DFT results

a-InGaZnO4 (cooling rate 270 K/ps), In atom (bonded to 5 O; to 6 O without the defect; 2.64 Å from the defect) at interstitial H (charge -1; as H on metal; nearest metals Ga at 1.5 Å, Zn at 2.5 Å, In at 2.6 Å, Zn at 2.9 Å and In at 3.3 Å) by r2SCAN (remark: not checked against measurements; a learned potential made the glass; usually not the lowest form at this charge; without the cell's charged background, about 0.2 eV higher per unit of positive charge; with the core hole its sign may differ) → initial-state ΔBE(In 1s) vs. the In mean in the defect-free film 0.03 eV, In 1s BE shift (initial state only, same atom, defective minus pristine) 0.07 eV